DFT-r2SCAN run on hexagonal Ca-Mg compound Ca3Mg4 (space group No. 176) finished: unscreened plasma energy of free electrons = 3.65 eV, least unscreened plasma energy over polarisations = 3.57 eV, lowest plasmon = 9.69 eV, plasmonic quality −ε1/ε2 at 633 nm = 2.1, sunlight absorbed by an opaque piece = 19 %, daylight through a 10 nm film = 50 %
DFT-r2SCAN run on tetragonal iridium platinum germanide (IrPtGe4) (space group No. 141) finished: width of hyperbolic range = 0.00 eV, mean interband ε2 from 800 to 2500 nm = 36
DFT-r2SCAN run on hexagonal gadolinium nickel phosphide (GdNiP) (space group No. 194) finished: states at the Fermi level = 0.37 per eV per atom
r2SCAN+rVV10 run on monoclinic cesium rubidium tin sulfide (CsRbSnS3) (space group No. 12) finished: mean Bader charge (Cs) = 0.82 e, mean Bader charge (Rb) = 0.83 e, mean Bader charge (Sn) = 1.55 e, mean Bader charge (S) = -1.07 e
DFT-r2SCAN run on orthorhombic yttrium gallium arsenide (Y2GaAs) (space group No. 63) finished: electrons per atom (filled shells, Y 4d) = 1.9, electrons per atom (filled shells, Ga 4s) = 1.1, band centre from the Fermi level (filled shells, Ga 4s) = -6.25 eV, electrons per atom (filled shells, Ga 4p) = 2.4, band centre from the Fermi level (filled shells, Ga 4p) = -1.87 eV, electrons per atom (filled shells, As 4s) = 1.5
r2SCAN+rVV10 run on monoclinic potassium neptunium tin sulfide (K2NpSnS4) (space group No. 10) finished: formation energy = -1.44 eV per atom
DFT-r2SCAN run on orthorhombic La-Al-Sn compound La3Al2Sn2 (space group No. 71) finished: states at Fermi level with spin-orbit coupling = 0.41 per eV per atom
DFT-r2SCAN run on tetragonal Sr-Pd-Ag compound SrPd2Ag4 (space group No. 139) finished: mean Bader charge (Sr) = 1.41 e, mean Bader charge (Pd) = -0.33 e, mean Bader charge (Ag) = -0.19 e
DFT-r2SCAN run on monoclinic Ca-Au-Zn compound CaAu8Zn2 (space group No. 12) finished: volume = 17.7 Å³ per atom
DFT-r2SCAN run on monoclinic Ca-Au-Al compound Ca3Au8Al3 (space group No. 12) finished: plasma frequency = 4.20 eV, rms Fermi velocity = 6.06 ×10⁵ m/s, resistivity times mean free path = 18.3 ×10⁻¹⁶ Ω m², lowest plasma frequency = 3.50 eV, highest plasma frequency = 5.05 eV, resistivity times mean free path along best axis = 13.3 ×10⁻¹⁶ Ω m²
r2SCAN+rVV10 shifted to the HSE06 gap run on AgPuH2Br8 (space group P-1) finished: refractive index at 589 nm (at 3° from b) = 1.66, refractive index at 589 nm (at 36° from a) = 1.97, refractive index at 589 nm (at 35° from c) = 2.32
r2SCAN shifted to the HSE06 gap run on rhombohedral Tl2GeTe3O12 (space group No. 166) finished: refractive index at long wavelengths = 1.98, electronic permittivity = 3.92, refractive index at 589 nm = 2.03, birefringence at long wavelengths = 0.049, birefringence at 589 nm = 0.054, Abbe number = 28